Task: estimate the PBEsol result for the orthorhombic ZnCdO2(010) surface in Pmc21, No. 26 (12.0 Å thick film).
Answer: EA 5.19 eV